Simulation summary

compound & space group & functional & remark & enthalpy of formation [eV/atom] \\
\hline
tetragonal Cr2Tl & I4/mmm & SevenNet-l3i5 (machine-learned potential) & - & 0.53 \\
tetragonal ordered Sc0.5In0.5N & P4/mmm & r2SCAN meta-GGA & doubtful: it includes the strain energy of another functional's geometry & -1.02 \\
orthorhombic Sn2Si2Ge3C & Fmm2 & GGA-PBE & - & 0.26 \\
Li2CdSiO4 & C2221 & DFT-LDA & doubtful: it includes the strain energy of another functional's geometry & -2.42 \\
Ta2WCo9 & R3m & RPBE & doubtful: it includes the strain energy of another functional's geometry & -0.11 \\
monoclinic Nb2SeS3Br4 & Cm & MACE-MPA-0+D3(BJ) (machine-learned potential) & - & -1.04 \\
orthorhombic La3NbO7 & Cmcm & GGA-PBE & doubtful: it includes the strain energy of another functional's geometry & -3.34 \\
RuCoIr2Si8 & Cmmm & revPBE & doubtful: it includes the strain energy of another functional's geometry & -0.34 \\